Relaxed structures from a DFT study of Sb on S's site in free-standing monolayer GaS

They can include metastable forms and reference structures, such as a clean host or a free molecule. Learned potentials proposed many of the starting structures, and made any amorphous part.

A slab (Ga72S71Sb, charge -1), relaxed in HSE06:
144
Lattice="21.5908 0 0 -10.7954 18.6982 0 0 0 21" pbc="T T F"
S 7.189 2.075 7.847
S 10.795 2.074 7.828
S 14.402 2.075 7.847
S 8.992 5.192 7.828
S 12.599 5.192 7.828
S -3.593 8.305 7.847
S 3.592 8.304 7.847
S 7.192 8.308 7.828
S 10.795 8.31 7.819
S 14.398 8.308 7.828
S -5.395 11.429 7.828
S -1.798 11.421 7.844
S 1.797 11.421 7.844
S 5.394 11.428 7.828
S 8.996 11.432 7.828
S 12.594 11.432 7.828
S -3.603 14.547 7.844
S 0 14.543 7.838
S 3.602 14.547 7.843
S -7.199 14.551 7.847
S 7.199 14.551 7.847
S -1.805 17.661 7.844
S 1.804 17.661 7.844
S 3.569 2.083 7.93
S 18.021 2.083 7.93
S -1.79 5.166 7.931
S 1.789 5.166 7.931
S 5.385 5.187 7.859
S 16.205 5.187 7.859
S 0 8.291 7.882
S 10.795 14.557 7.859
S -9.016 17.682 7.931
S -5.415 17.669 7.882
S 5.415 17.669 7.881
S 9.015 17.682 7.93
S 0 2.078 8.054
Ga 7.192 0.003 8.923
Ga 10.795 0 8.902
Ga 14.398 0.003 8.923
Ga 5.391 3.111 8.94
Ga 8.994 3.113 8.897
Ga 12.596 3.113 8.896
Ga 16.199 3.111 8.94
Ga -3.591 6.23 8.94
Ga 3.59 6.23 8.94
Ga 7.19 6.229 8.901
Ga 10.795 6.231 8.886
Ga 14.401 6.229 8.901
Ga -5.394 9.349 8.896
Ga -1.8 9.343 8.923
Ga 1.799 9.343 8.923
Ga 5.393 9.349 8.897
Ga 8.994 9.35 8.886
Ga 12.596 9.35 8.886
Ga -7.195 12.469 8.897
Ga -3.599 12.466 8.902
Ga 0 12.464 8.906
Ga 3.598 12.465 8.902
Ga 7.195 12.469 8.896
Ga 10.795 12.473 8.901
Ga -8.995 15.59 8.94
Ga -5.403 15.584 8.923
Ga -1.801 15.582 8.906
Ga 1.8 15.582 8.906
Ga 5.403 15.584 8.923
Ga 8.994 15.59 8.94
Ga 3.586 0.007 8.99
Ga 18.005 0.007 8.989
Ga 0 6.218 8.989
Ga 1.81 3.123 9.119
Ga 19.78 3.123 9.12
Ga 10.795 18.685 9.119
Ga 10.795 6.234 11.347
Ga 8.997 9.349 11.347
Ga 12.593 9.349 11.347
Ga 7.205 0.001 11.384
Ga 10.795 -0.001 11.364
Ga 14.385 0.001 11.384
Ga 5.426 3.109 11.397
Ga 9.007 3.114 11.357
Ga 12.584 3.114 11.357
Ga 16.164 3.109 11.396
Ga 7.197 6.233 11.361
Ga 14.393 6.233 11.361
Ga -3.607 6.261 11.396
Ga 3.606 6.261 11.397
Ga -5.402 9.359 11.357
Ga -1.804 9.356 11.384
Ga 1.804 9.356 11.384
Ga 5.401 9.359 11.357
Ga -7.19 12.457 11.357
Ga -3.598 12.466 11.364
Ga 0 12.468 11.367
Ga 3.598 12.466 11.363
Ga 7.19 12.457 11.357
Ga 10.795 12.465 11.361
Ga -8.976 15.561 11.396
Ga -5.395 15.574 11.384
Ga -1.797 15.58 11.367
Ga 1.796 15.58 11.367
Ga 5.394 15.574 11.384
Ga 8.975 15.561 11.396
Ga 3.6 -0.001 11.452
Ga 17.99 -0.001 11.452
Ga 0 6.235 11.452
Ga -0.001 0.025 11.601
Ga -1.778 3.104 11.601
Ga 1.777 3.104 11.6
S 7.244 2.077 12.449
S 10.795 2.076 12.428
S 14.347 2.077 12.449
S 5.418 5.206 12.443
S 9.005 5.197 12.418
S 12.586 5.197 12.418
S 16.172 5.206 12.443
S 7.204 8.316 12.418
S 10.795 8.31 12.412
S 14.387 8.316 12.418
S -3.622 8.351 12.449
S 3.621 8.351 12.449
S -5.397 11.427 12.428
S -1.8 11.441 12.435
S 1.799 11.441 12.435
S 5.396 11.427 12.428
S 8.994 11.418 12.418
S 12.596 11.418 12.418
S -7.173 14.502 12.449
S -3.587 14.536 12.436
S 0 14.543 12.432
S 3.586 14.535 12.435
S 7.173 14.503 12.449
S 10.795 14.519 12.443
S -1.787 17.653 12.435
S 1.786 17.653 12.435
S 3.71 2.07 12.515
S 17.88 2.07 12.515
S -1.849 5.294 12.515
S 1.848 5.294 12.515
S 0 8.352 12.461
S -8.934 17.566 12.515
S -5.362 17.639 12.461
S 5.361 17.639 12.461
S 8.934 17.567 12.515
Sb 0 2.078 13.181

A slab (Ga72S71Sb, charge +2, net moment 1 μB), relaxed in rev-vdW-DF2:
144
Lattice="21.6599 0 0 -10.83 18.7581 0 0 0 21" pbc="T T F"
S 0.036 2.246 7.849
S 1.864 5.366 7.807
S -1.839 5.347 7.939
S 3.701 2.023 7.983
S 5.445 5.216 8.037
S -3.641 8.402 8.019
S 0.004 8.422 7.99
S 3.648 8.406 8.018
S 17.982 2.018 8.118
S 7.259 2.069 8.065
S 10.839 2.075 8.09
S 14.418 2.067 8.083
S 9.04 5.209 8.066
S 12.627 5.206 8.072
S 16.217 5.212 8.065
S 10.833 8.346 8.088
S 7.24 8.358 8.064
S 14.425 8.355 8.073
S -5.438 11.503 8.102
S -1.816 11.508 8.071
S 1.821 11.514 8.069
S 5.443 11.509 8.097
S 9.04 11.487 8.129
S 12.622 11.486 8.131
S -3.631 14.612 8.126
S 0.004 14.613 8.109
S 3.638 14.616 8.134
S -1.804 17.714 8.112
S 1.82 17.717 8.121
S -7.265 14.636 8.202
S 7.269 14.641 8.217
S 10.829 14.622 8.249
S -5.438 17.716 8.178
S 5.449 17.719 8.205
S -9.064 17.753 8.266
S 9.077 17.758 8.289
Ga -1.85 3.238 8.838
Ga 1.957 3.301 8.841
Ga 0.058 6.322 8.989
Ga 0.019 0.259 9.088
Ga 5.464 3.131 9.121
Ga -3.659 6.334 9.093
Ga 3.639 6.315 9.064
Ga 7.245 6.269 9.143
Ga -1.816 9.416 9.122
Ga 1.827 9.42 9.117
Ga 7.24 0.011 9.204
Ga 10.833 0.001 9.199
Ga 14.426 0.01 9.23
Ga 9.043 3.133 9.17
Ga 12.622 3.132 9.183
Ga 16.173 3.145 9.17
Ga 10.83 6.257 9.17
Ga 14.406 6.274 9.16
Ga 5.444 9.409 9.157
Ga 9.033 9.379 9.189
Ga 12.627 9.38 9.193
Ga 16.221 9.408 9.165
Ga -3.618 12.52 9.196
Ga 0.003 12.522 9.176
Ga 3.624 12.52 9.197
Ga 7.237 12.503 9.233
Ga 14.426 12.507 9.23
Ga -1.806 15.636 9.209
Ga 1.81 15.635 9.215
Ga 3.618 0.03 9.254
Ga 10.83 12.484 9.263
Ga -5.413 15.629 9.26
Ga 5.415 15.623 9.278
Ga 7.226 18.736 9.319
Ga 9.05 15.633 9.367
Ga 12.62 15.635 9.354
Ga 2.132 3.282 11.294
Sb 0.055 1.595 11.444
Ga 19.597 3.185 11.364
Ga 0.045 6.25 11.449
Ga 3.618 6.271 11.539
Ga 5.49 3.129 11.591
Ga 9.041 3.131 11.632
Ga 12.614 3.13 11.647
Ga 16.139 3.135 11.634
Ga 10.827 6.246 11.634
Ga 7.235 6.257 11.603
Ga 14.41 6.262 11.621
Ga 18.011 6.295 11.56
Ga -1.805 9.371 11.583
Ga 1.81 9.372 11.578
Ga 5.416 9.357 11.618
Ga 16.244 9.361 11.628
Ga 0 12.493 11.637
Ga 3.626 0.013 11.733
Ga 7.244 0.003 11.665
Ga 14.406 0 11.69
Ga 9.024 9.347 11.652
Ga 12.633 9.35 11.656
Ga 7.198 12.426 11.689
Ga 10.828 12.419 11.724
Ga 14.458 12.437 11.689
Ga -3.602 12.487 11.659
Ga 3.602 12.482 11.661
Ga -5.396 15.601 11.716
Ga -1.802 15.62 11.671
Ga 1.797 15.618 11.677
Ga 5.388 15.59 11.734
Ga -0.004 18.753 11.662
Ga 8.994 15.48 11.829
Ga 12.658 15.489 11.813
Ga 7.196 18.719 11.794
S -1.776 5.164 12.5
S 1.789 5.167 12.595
S 0.002 8.273 12.624
S 7.237 2.094 12.74
S 10.824 2.085 12.744
S 18.03 2.134 12.69
S 3.62 2.153 12.69
S 5.399 5.215 12.652
S 9.018 5.209 12.72
S 12.633 5.21 12.734
S 16.251 5.223 12.681
S -3.591 8.318 12.703
S 3.594 8.308 12.679
S 7.207 8.312 12.726
S 10.829 8.312 12.744
S 14.451 8.319 12.736
S -1.793 11.424 12.721
S 1.791 11.422 12.72
S 14.407 2.09 12.779
S -5.387 11.414 12.758
S 5.384 11.406 12.759
S 9.008 11.404 12.793
S 12.651 11.409 12.792
S -7.163 14.494 12.83
S 7.157 14.479 12.84
S -3.589 14.563 12.781
S -0.004 14.565 12.754
S 3.58 14.554 12.79
S -5.396 17.718 12.78
S -1.802 17.709 12.761
S 1.788 17.706 12.773
S 5.369 17.701 12.821
S 10.832 14.488 12.89
Ga 10.796 18.321 12.915
S -8.795 17.484 13.125
S 8.761 17.448 13.193

A slab (Ga72S71Sb, charge +1), relaxed in rev-vdW-DF2:
144
Lattice="21.6599 0 0 -10.83 18.7581 0 0 0 21" pbc="T T F"
S -1.85 5.353 7.854
S 1.85 5.353 7.855
S 3.689 2.023 8.011
S 17.971 2.023 8.012
S 0 2.264 7.978
S -3.643 8.401 8.034
S 0.001 8.405 8.021
S 3.644 8.401 8.035
S 7.248 2.07 8.083
S 10.83 2.075 8.089
S 14.411 2.07 8.082
S 5.435 5.214 8.057
S 9.034 5.21 8.072
S 12.625 5.21 8.071
S 16.225 5.214 8.056
S 7.236 8.359 8.077
S 10.83 8.351 8.093
S 14.424 8.359 8.075
S -5.441 11.511 8.109
S -1.817 11.509 8.079
S 1.818 11.509 8.08
S 5.442 11.511 8.111
S 9.039 11.494 8.144
S 12.62 11.494 8.143
S -3.637 14.617 8.141
S 0 14.612 8.115
S 3.637 14.617 8.141
S -1.812 17.715 8.12
S 1.812 17.714 8.121
S -7.272 14.65 8.223
S 7.272 14.65 8.225
S -5.448 17.721 8.2
S 5.449 17.721 8.201
S 10.83 14.637 8.268
S -9.099 17.791 8.371
S 9.1 17.791 8.37
Ga 1.944 3.295 8.92
Ga 19.717 3.295 8.918
Ga 0 6.28 9.007
Ga 5.446 3.127 9.145
Ga 16.213 3.126 9.144
Ga -3.622 6.307 9.089
Ga 3.623 6.307 9.091
Ga -1.82 9.411 9.132
Ga 1.82 9.412 9.133
Ga 7.233 0.012 9.22
Ga 10.83 0.003 9.201
Ga 14.427 0.012 9.221
Ga 9.038 3.132 9.177
Ga 12.622 3.132 9.176
Ga 7.237 6.265 9.155
Ga 10.83 6.257 9.171
Ga 14.423 6.266 9.153
Ga 5.437 9.408 9.169
Ga 9.031 9.383 9.197
Ga 12.629 9.383 9.196
Ga 16.223 9.408 9.167
Ga -3.619 12.521 9.205
Ga 0 12.521 9.184
Ga 3.619 12.521 9.206
Ga 7.234 12.516 9.243
Ga 14.426 12.517 9.241
Ga -1.807 15.637 9.219
Ga 1.807 15.637 9.219
Ga 3.618 0.045 9.3
Ga 18.043 0.044 9.3
Ga 0 0.319 9.271
Ga 10.83 12.5 9.276
Ga -5.418 15.636 9.28
Ga 5.417 15.637 9.282
Ga 9.047 15.651 9.389
Ga 12.614 15.65 9.388
Ga 2.121 3.24 11.362
Ga 19.538 3.241 11.361
Ga 0 6.211 11.479
Sb -0.001 1.695 11.619
Ga 5.488 3.124 11.614
Ga 9.045 3.13 11.637
Ga 12.615 3.13 11.636
Ga 16.172 3.123 11.613
Ga 10.83 6.245 11.633
Ga -3.604 6.262 11.559
Ga 3.605 6.262 11.561
Ga 7.231 6.253 11.613
Ga 14.429 6.253 11.612
Ga -1.806 9.366 11.59
Ga 1.807 9.366 11.59
Ga 5.41 9.356 11.629
Ga 16.249 9.356 11.627
Ga 0 12.492 11.644
Ga 7.249 0.002 11.681
Ga 14.411 0.002 11.681
Ga 9.023 9.349 11.658
Ga 12.637 9.349 11.657
Ga 7.195 12.436 11.699
Ga 10.83 12.428 11.736
Ga 14.465 12.437 11.697
Ga -3.599 12.484 11.666
Ga 3.599 12.485 11.668
Ga -5.393 15.603 11.735
Ga -1.798 15.62 11.679
Ga 1.797 15.62 11.679
Ga 5.392 15.603 11.737
Ga 0 18.755 11.663
Ga 3.645 0.019 11.775
Ga 18.016 0.018 11.775
Ga 8.996 15.484 11.841
Ga 12.664 15.483 11.841
S -1.788 5.175 12.616
S 1.788 5.175 12.616
S 0 8.269 12.624
S 3.657 2.15 12.747
S 10.83 2.087 12.745
S 18.003 2.15 12.746
S 5.403 5.217 12.67
S 9.022 5.21 12.725
S 12.638 5.211 12.724
S 16.257 5.217 12.668
S -3.595 8.31 12.692
S 3.595 8.31 12.694
S 7.208 8.314 12.732
S 10.83 8.313 12.746
S 14.452 8.314 12.73
S -1.791 11.424 12.729
S 1.791 11.424 12.73
S 7.252 2.095 12.752
S 14.407 2.095 12.752
S -5.383 11.409 12.764
S 5.383 11.409 12.766
S 9.007 11.407 12.797
S 12.653 11.407 12.796
S -3.582 14.559 12.791
S 0 14.566 12.762
S 3.581 14.56 12.792
S -5.374 17.711 12.813
S -1.792 17.708 12.771
S 1.792 17.708 12.771
S 5.374 17.712 12.814
S -7.153 14.483 12.851
S 7.153 14.483 12.851
S 10.83 14.487 12.915
Ga 10.83 18.346 12.939
S -8.777 17.47 13.145
S 8.776 17.47 13.146

A slab (Ga72S71Sb, net moment 1 μB), relaxed in rev-vdW-DF2:
144
Lattice="21.6599 0 0 -10.83 18.7581 0 0 0 21" pbc="T T F"
S 10.83 2.08 7.945
S 9.024 5.209 7.943
S 12.636 5.209 7.943
S 7.218 8.336 7.943
S 10.83 8.337 7.934
S 14.442 8.336 7.943
S -5.411 11.466 7.945
S 5.411 11.466 7.945
S 9.025 11.465 7.943
S 12.635 11.465 7.943
S 7.218 2.081 7.962
S 14.441 2.081 7.961
S 5.411 5.208 7.969
S 16.249 5.208 7.968
S -3.606 8.337 7.961
S 0 8.322 7.996
S 3.606 8.338 7.961
S -1.803 11.459 7.964
S 1.803 11.459 7.964
S -7.217 14.593 7.962
S -3.612 14.594 7.965
S 0 14.59 7.959
S 3.612 14.594 7.964
S 7.217 14.593 7.961
S 10.83 14.594 7.969
S -5.428 17.723 7.997
S -1.81 17.716 7.965
S 1.809 17.716 7.965
S 5.428 17.724 7.996
S 3.599 2.087 8.059
S 18.062 2.087 8.059
S -1.802 5.199 8.059
S 1.802 5.199 8.058
S -9.032 17.724 8.057
S 9.033 17.724 8.057
S 0.001 2.084 8.233
Ga 10.83 0.002 9.049
Ga 9.03 3.127 9.039
Ga 12.63 3.127 9.039
Ga 7.225 6.256 9.043
Ga 10.83 6.255 9.03
Ga 14.435 6.255 9.043
Ga -5.418 9.383 9.039
Ga 5.418 9.383 9.039
Ga 9.027 9.378 9.03
Ga 12.633 9.378 9.03
Ga -7.218 12.5 9.039
Ga -3.611 12.505 9.049
Ga 3.611 12.505 9.048
Ga 7.218 12.5 9.039
Ga 10.83 12.5 9.043
Ga 7.223 0.003 9.068
Ga 14.437 0.004 9.068
Ga 5.441 3.136 9.083
Ga 16.219 3.136 9.082
Ga 0 6.263 9.132
Ga 3.631 6.27 9.081
Ga 18.028 6.27 9.082
Ga -1.809 9.38 9.067
Ga 1.809 9.38 9.067
Ga 0 12.507 9.054
Ga -5.416 15.628 9.068
Ga -1.804 15.631 9.054
Ga 1.804 15.631 9.054
Ga 5.416 15.628 9.067
Ga 9.02 15.605 9.081
Ga 12.64 15.604 9.082
Ga -7.212 18.753 9.133
Ga 7.212 18.752 9.132
Ga 1.849 3.151 9.221
Ga 19.813 3.151 9.22
Ga 10.83 18.706 9.219
Ga 7.235 0.001 11.529
Ga 10.83 0.001 11.509
Ga 14.424 0.001 11.529
Ga 5.488 3.138 11.536
Ga 9.045 3.129 11.499
Ga 12.614 3.129 11.499
Ga 16.17 3.138 11.535
Ga 3.656 6.311 11.535
Ga 7.234 6.261 11.504
Ga 10.83 6.258 11.49
Ga 14.425 6.261 11.503
Ga 18.003 6.311 11.535
Ga -1.813 9.392 11.528
Ga 1.813 9.392 11.528
Ga 5.428 9.396 11.498
Ga 9.029 9.377 11.49
Ga 12.631 9.377 11.49
Ga 16.232 9.396 11.499
Ga -3.61 12.505 11.509
Ga 0 12.511 11.513
Ga 3.61 12.505 11.509
Ga 7.212 12.487 11.499
Ga 10.83 12.489 11.504
Ga 14.448 12.487 11.499
Ga -5.408 15.618 11.529
Ga -1.801 15.629 11.514
Ga 1.801 15.629 11.513
Ga 5.408 15.619 11.528
Ga 8.998 15.563 11.535
Ga 12.662 15.563 11.535
Ga 0 6.278 11.589
Ga -7.199 18.746 11.59
Ga 7.199 18.744 11.589
Ga 1.908 3.186 11.718
Ga 19.751 3.186 11.718
Ga 10.83 18.64 11.716
S 7.278 2.085 12.623
S 10.83 2.085 12.6
S 14.381 2.085 12.623
S 5.447 5.23 12.619
S 9.037 5.215 12.589
S 12.623 5.215 12.589
S 16.212 5.229 12.619
S 7.229 8.346 12.589
S 10.83 8.337 12.585
S 14.43 8.345 12.589
S -3.64 8.388 12.622
S 0 8.379 12.636
S 3.639 8.388 12.622
S -5.415 11.463 12.6
S -1.806 11.477 12.608
S 1.806 11.477 12.608
S 5.415 11.464 12.6
S 9.022 11.451 12.589
S 12.637 11.451 12.589
S -7.191 14.539 12.623
S 7.191 14.54 12.622
S -3.598 14.582 12.609
S 0 14.59 12.608
S 3.598 14.582 12.608
S 10.83 14.553 12.619
S -5.379 17.695 12.637
S -1.793 17.71 12.609
S 1.793 17.71 12.609
S 5.378 17.696 12.636
S 3.752 2.083 12.672
S 17.908 2.083 12.67
S -1.875 5.335 12.671
S 1.875 5.334 12.672
S -8.954 17.595 12.672
S 8.954 17.594 12.672
Sb -0.001 2.084 13.066

A slab (Ga72S71Sb, charge -1), relaxed in rev-vdW-DF2:
144
Lattice="21.6599 0 0 -10.83 18.7581 0 0 0 21" pbc="T T F"
S 7.214 2.081 7.816
S 10.829 2.081 7.8
S 14.445 2.081 7.813
S 5.406 5.205 7.82
S 9.021 5.209 7.8
S 12.638 5.209 7.799
S 16.254 5.205 7.818
S -3.604 8.334 7.814
S 0.001 8.323 7.84
S 3.605 8.333 7.814
S 7.217 8.335 7.8
S 10.83 8.337 7.792
S 14.443 8.336 7.799
S -5.412 11.466 7.8
S -1.803 11.46 7.814
S 1.803 11.46 7.814
S 5.412 11.465 7.798
S 9.025 11.467 7.799
S 12.635 11.467 7.8
S -7.22 14.597 7.815
S -3.613 14.593 7.815
S -0.001 14.59 7.81
S 3.612 14.593 7.813
S 7.22 14.597 7.813
S 10.831 14.6 7.819
S -5.428 17.724 7.842
S -1.81 17.717 7.815
S 1.808 17.716 7.814
S 5.427 17.724 7.84
S 3.583 2.09 7.894
S 18.078 2.091 7.891
S -1.796 5.184 7.891
S 1.797 5.184 7.895
S -9.043 17.737 7.896
S 9.044 17.737 7.892
S 0 2.085 7.993
Ga 7.214 0.003 8.916
Ga 10.83 0.001 8.899
Ga 14.445 0.002 8.914
Ga 5.41 3.123 8.929
Ga 9.023 3.123 8.894
Ga 12.637 3.123 8.892
Ga 16.25 3.123 8.925
Ga -3.605 6.249 8.926
Ga 7.212 6.248 8.896
Ga 14.448 6.248 8.895
Ga 3.606 6.251 8.929
Ga 10.83 6.251 8.885
Ga -5.411 9.379 8.892
Ga -1.804 9.373 8.915
Ga 1.805 9.374 8.915
Ga 5.411 9.379 8.892
Ga 9.024 9.38 8.885
Ga 12.636 9.38 8.885
Ga -7.218 12.509 8.893
Ga -3.61 12.505 8.899
Ga 0 12.505 8.903
Ga 3.611 12.505 8.898
Ga 7.218 12.509 8.891
Ga 10.83 12.514 8.895
Ga -9.025 15.638 8.928
Ga -5.42 15.636 8.916
Ga -1.806 15.632 8.903
Ga 1.805 15.632 8.902
Ga 5.419 15.635 8.913
Ga 9.025 15.638 8.926
Ga 3.601 0.006 8.974
Ga 18.058 0.006 8.969
Ga -0.001 6.244 8.971
Ga -1.808 3.129 9.104
Ga 1.81 3.128 9.104
Ga 10.829 18.756 9.105
Ga 10.83 6.254 11.344
Ga 9.026 9.379 11.343
Ga 12.634 9.379 11.344
Ga 7.213 12.497 11.35
Ga 3.616 -0.001 11.433
Ga 7.226 0.001 11.377
Ga 10.83 0 11.359
Ga 14.433 0.001 11.374
Ga 5.444 3.123 11.383
Ga 9.035 3.124 11.352
Ga 12.625 3.124 11.35
Ga 16.216 3.121 11.379
Ga -3.621 6.279 11.381
Ga 0.001 6.259 11.43
Ga 3.62 6.279 11.383
Ga 7.219 6.252 11.355
Ga 14.442 6.252 11.354
Ga -5.418 9.389 11.351
Ga -1.808 9.384 11.375
Ga 1.808 9.384 11.376
Ga 5.418 9.389 11.35
Ga -7.213 12.498 11.351
Ga -3.61 12.506 11.359
Ga 0 12.508 11.362
Ga 3.61 12.506 11.358
Ga 10.83 12.507 11.355
Ga -9.007 15.609 11.382
Ga -5.413 15.626 11.377
Ga -1.803 15.631 11.363
Ga 1.803 15.631 11.361
Ga 5.412 15.626 11.374
Ga 9.007 15.609 11.38
Ga 7.215 18.752 11.429
Ga -0.001 0.043 11.587
Ga -1.768 3.105 11.586
Ga 1.767 3.104 11.586
S 10.831 2.084 12.448
S 9.033 5.213 12.439
S 12.628 5.213 12.438
S 7.226 8.343 12.438
S 10.83 8.337 12.435
S 14.435 8.342 12.438
S -5.415 11.463 12.448
S 5.415 11.464 12.447
S 9.023 11.456 12.438
S 12.636 11.456 12.438
S 3.717 2.079 12.52
S 7.263 2.084 12.466
S 14.396 2.084 12.464
S 17.943 2.077 12.513
S 5.434 5.222 12.464
S 16.227 5.22 12.461
S -1.852 5.306 12.515
S 1.852 5.306 12.516
S -3.632 8.374 12.464
S 0 8.375 12.48
S 3.632 8.375 12.464
S -1.806 11.475 12.455
S 1.806 11.476 12.455
S -7.199 14.552 12.466
S -3.6 14.583 12.456
S 0 14.59 12.454
S 3.6 14.583 12.454
S 7.198 14.552 12.463
S 10.829 14.569 12.462
S -8.967 17.627 12.516
S 8.965 17.626 12.516
S -5.382 17.697 12.481
S -1.794 17.711 12.456
S 1.794 17.71 12.455
S 5.382 17.697 12.477
Sb 0 2.085 13.208
